First-principles data

Formula	Space group	System	Theory	Remark	Result
C-type Y2O3	-	Ni-for-Y substitution (Ni_Y), on the Y site with 6 O neighbours at a mean 2.28 Å, net spin 1 μB at charge -2 and 0 μB at charge -3, in a metastable form at charge -2	r2SCAN meta-GGA	it has rearranged away from the named sites; the host also self-traps holes; such barriers missed their lab check, and real ones can be far lower	nonradiative hole capture barrier in the Marcus approximation, charge state -3 before capture 1.82 eV
bixbyite In2O3	-	Mo-for-In substitution next to a H interstitial (Mo_In–H_i), on the In site with 6 O neighbours at a mean 2.19 Å, net spin 1 μB at charge +3 and 2 μB at charge +2	DD-r2SCAN	a lower electronic state was found; the pair isn't bound at some charges; such barriers missed their lab check, and real ones can be far lower	Marcus barrier for electron capture in charge state +3 0.00 eV
monoclinic HfO2	No. 14	Nb-for-Hf substitution next to a Si-for-Hf substitution (Nb_Hf–Si_Hf), net spin 1 μB at charge 0 and 2 μB at charge -1, in a metastable form at charge 0	r2SCAN meta-GGA	such barriers missed their lab check, and real ones can be far lower	Marcus barrier for electron capture in charge state 0 0.01 eV
4H-SiC	-	Sc-for-Si substitution next to a missing Si atom (Sc_Si–v_Si), on the quasi-cubic site of Si and the quasi-cubic site of Si, net spin 1 μB at charge 0 and 2 μB at charge -1	HISS	the same atoms are lower as another defect; the spin is unsure; may be a broken-symmetry spin state; such barriers missed their lab check, and real ones can be far lower	Marcus barrier for electron capture in charge state 0 1.32 eV; nonradiative hole capture barrier in the Marcus approximation, charge state -1 before capture 0.43 eV
beta-Si3N4	-	Mg-for-Si substitution next to a Si antisite on the N site (Mg_Si–Si_N), on the N site with 3 Si neighbours at a mean 1.74 Å, net spin 0 μB at charge -1 and 1 μB at charge -2, in a metastable form at charge -1	HISS	such barriers missed their lab check, and real ones can be far lower	Marcus barrier for electron capture in charge state -1 0.14 eV; nonradiative hole capture barrier in the Marcus approximation, charge state -2 before capture 1.48 eV
zinc-blende GaAs	F-43m	vacancy of As next to interstitial H, net spin 1 μB at charge -1 and 0 μB at charge -2	HISS	one charge is never the lowest (negative U); the same atoms are lower as another defect; one vibration describes it poorly; from an extrapolated curve; such barriers missed their lab check, and real ones can be far lower	Marcus barrier for electron capture in charge state -1 0.02 eV; nonradiative hole capture barrier in the Marcus approximation, charge state -2 before capture 0.08 eV
wurtzite GaN	No. 186	Cd-for-Ga substitution next to a missing Ga atom (Cd_Ga–v_Ga), net spin 2 μB at charge 0 and 3 μB at charge -1, in a metastable form at charge 0	HISS	the same atoms are lower as another defect; may be a broken-symmetry spin state; the spin is unsure; the carrier's state changes on the way, so the curve is extrapolated; the carrier changes its orbital on the way; such barriers missed their lab check, and real ones can be far lower	Marcus barrier for electron capture in charge state 0 1.23 eV
w-AlN	-	Ir-for-Al substitution (Ir_Al), net spin 3 μB at charge -1 and 2 μB at charge -2	HSE06 hybrid DFT	the carrier changes its orbital on the way; such barriers missed their lab check, and real ones can be far lower	Marcus barrier for electron capture in charge state -1 0.03 eV
α-Al2O3	R-3c	Ge on Al's site next to a vacancy of O, net spin 0 μB at charge +3 and 1 μB at charge +2, in a metastable form at charge +3	HSE06 hybrid DFT	one charge is never the lowest (negative U); the pair isn't bound at some charges; the carrier moves to other atoms on the way, and a lower barrier may exist; such barriers missed their lab check, and real ones can be far lower	Marcus barrier for electron capture in charge state +3 2.46 eV
zinc-blende CdTe	F-43m	vacancy of Cd, net spin 1 μB at charge -1 and 0 μB at charge -2	HSE06 hybrid DFT	one charge is never the lowest (negative U); from an extrapolated curve; such barriers missed their lab check, and real ones can be far lower	Marcus barrier for electron capture in charge state -1 0.84 eV; classical hole-capture energy barrier from the crossing of the configuration-coordinate curves, initial charge -2 0.11 eV; nonradiative hole capture barrier in the Marcus approximation, charge state -2 before capture 0.05 eV
Si-I	-	In on a lattice site next to Te on a lattice site (In_Si–Te_Si), net spin 0 μB at charge +1 and 1 μB at charge 0	DD-r2SCAN	depends on the cell's size; such barriers missed their lab check, and real ones can be far lower	Marcus barrier for electron capture in charge state +1 0.06 eV
alpha-quartz GeO2	P3121	vacancy of Ge, net spin 0 μB at charge -2 and 1 μB at charge -3, in a metastable form at charge -2	r2SCAN meta-GGA	a lower electronic state was found; one charge is never the lowest (negative U); an unsure charge correction; one vibration describes it poorly; other motions may carry the capture; from an extrapolated curve; such barriers missed their lab check, and real ones can be far lower	nonradiative hole capture barrier in the Marcus approximation, charge state -3 before capture 0.06 eV
alpha-quartz SiO2	No. 154	Mg-for-Si substitution next to a missing O atom (Mg_Si–v_O), net spin 1 μB at charge +1 and 0 μB at charge 0	DD-r2SCAN	such barriers missed their lab check, and real ones can be far lower	nonradiative hole capture barrier in the Marcus approximation, charge state 0 before capture 0.36 eV
zinc-blende InP	F-43m	As on In's site, net spin 1 μB at charge +1 and 0 μB at charge 0	HISS	such barriers missed their lab check, and real ones can be far lower	Marcus barrier for electron capture in charge state +1 0.19 eV; classical hole-capture energy barrier from the crossing of the configuration-coordinate curves, initial charge 0 1.54 eV; nonradiative hole capture barrier in the Marcus approximation, charge state 0 before capture 1.04 eV
ZnTe	F-43m	vacancy of Zn, net spin 0 μB at charge 0 and 1 μB at charge -1	DD-r2SCAN	the spin is unsure; one vibration describes it poorly; from an extrapolated curve; such barriers missed their lab check, and real ones can be far lower	Marcus barrier for electron capture in charge state 0 0.21 eV; classical hole-capture energy barrier from the crossing of the configuration-coordinate curves, initial charge -1 0.30 eV; nonradiative hole capture barrier in the Marcus approximation, charge state -1 before capture 0.20 eV
monoclinic ZrO2	P21/c	Ba on Zr's site, net spin 0 μB at charge 0 and 1 μB at charge -1	HISS	a lower electronic state was found; one charge is never the lowest (negative U); the host also self-traps holes; from an extrapolated curve; such barriers missed their lab check, and real ones can be far lower	nonradiative hole capture barrier in the Marcus approximation, charge state -1 before capture 0.11 eV
cubic GaP	-	P antisite on the Ga site (P_Ga), net spin 0 μB at charge +2 and 1 μB at charge +1	HSE06 hybrid DFT	other motions may carry the capture; such barriers missed their lab check, and real ones can be far lower	Marcus barrier for electron capture in charge state +2 0.35 eV
ordered Hf0.5Zr0.5O2	No. 7	oxygen–zirconium divacancy (v_O–v_Zr), on the O site with 1 Hf + 2 Zr neighbours at a mean 2.11 Å, net spin 1 μB at charge -1 and 0 μB at charge -2	HSE06 hybrid DFT	one charge is never the lowest (negative U); the carrier changes its orbital on the way; such barriers missed their lab check, and real ones can be far lower	Marcus barrier for electron capture in charge state -1 1.46 eV
tetragonal SrTiO3	I4/mcm	Cu on Ti's site, net spin 2 μB at charge -1 and 1 μB at charge -2	r2SCAN meta-GGA	depends on the cell's size; may include a distortion of the host itself; such barriers missed their lab check, and real ones can be far lower	Marcus barrier for electron capture in charge state -1 0.02 eV; classical hole-capture energy barrier from the crossing of the configuration-coordinate curves, initial charge -2 0.05 eV; nonradiative hole capture barrier in the Marcus approximation, charge state -2 before capture 0.04 eV
diamond-cubic Ge	No. 227	As-vacancy complex (As_Ge–v_Ge), net spin 0 μB at charge -1 and 1 μB at charge -2	HSE06 hybrid DFT	the spin is unsure; other motions may carry the capture; depends on the cell's size; such barriers missed their lab check, and real ones can be far lower	nonradiative hole capture barrier in the Marcus approximation, charge state -2 before capture 0.45 eV
wurtzite ZnO	P63mc	C on O's site, net spin 3 μB at charge +1 and 2 μB at charge 0	HSE06 hybrid DFT	one charge is never the lowest (negative U); such barriers missed their lab check, and real ones can be far lower	Marcus barrier for electron capture in charge state +1 0.06 eV; classical hole-capture energy barrier from the crossing of the configuration-coordinate curves, initial charge 0 0.12 eV; nonradiative hole capture barrier in the Marcus approximation, charge state 0 before capture 0.08 eV
InGaZnO4	P2/m	W on In's site next to interstitial O, with its cations ordered, on the In site with 6 O neighbours at a mean 2.19 Å, net spin 1 μB at charge +2 and 0 μB at charge +1, in a metastable form at charge +2	HSE06 hybrid DFT	one charge is never the lowest (negative U); from an extrapolated curve; such barriers missed their lab check, and real ones can be far lower	Marcus barrier for electron capture in charge state +2 0.17 eV; nonradiative hole capture barrier in the Marcus approximation, charge state +1 before capture 0.16 eV
sinoite (Si2N2O)	-	O antisite on the N site (O_N), net spin 0 μB at charge -1 and 1 μB at charge -2, in a metastable form at charge -1	HISS	one charge is never the lowest (negative U); from an extrapolated curve; such barriers missed their lab check, and real ones can be far lower	Marcus barrier for electron capture in charge state -1 0.20 eV; nonradiative hole capture barrier in the Marcus approximation, charge state -2 before capture 2.46 eV
hafnon (HfSiO4)	-	Sb-for-Hf substitution (Sb_Hf), net spin 0 μB at charge +1 and 1 μB at charge 0	HSE06 hybrid DFT	one charge is never the lowest (negative U); such barriers missed their lab check, and real ones can be far lower	Marcus barrier for electron capture in charge state +1 1.29 eV; classical hole-capture energy barrier from the crossing of the configuration-coordinate curves, initial charge 0 0.98 eV; nonradiative hole capture barrier in the Marcus approximation, charge state 0 before capture 0.70 eV
β-Ga2O3	No. 12	Be-for-Ga substitution next to a missing O atom (Be_Ga–v_O), on the Ga site with 4 O neighbours at a mean 1.84 Å and the O site with 3 Ga neighbours at a mean 1.91 Å, net spin 1 μB at charge 0 and 0 μB at charge -1, in a metastable form at charge -1	HSE06 hybrid DFT	one charge is never the lowest (negative U); from an extrapolated curve; such barriers missed their lab check, and real ones can be far lower	Marcus barrier for electron capture in charge state 0 0.21 eV